Simulation summary

Calculations on gaseous Co(tmeda)(OOH)Cl (tmeda: tetramethylethylenediamine) with ωB97M-V//ωB97X-D3(BJ) yield a lowest-energy spin multiplicity of 4.

With ωB97M-V//ωB97X-D3(BJ), we obtain for gaseous Pt(CH3CH(CH3)O)F5 (remark: a species has a lower, rearranged form) a lowest-energy spin multiplicity of 3.

With ωB97M-V//ωB97X-D3(BJ), we obtain for gaseous W(SiBrF2)Br4 a lowest-energy spin multiplicity of 2.

With ωB97M-V//ωB97X-D3(BJ), we obtain for gaseous Cr(C6H6)(CO)2⁺ (cation of: (benzene)dicarbonylchromium) a multiplicity of the most stable spin state of 4.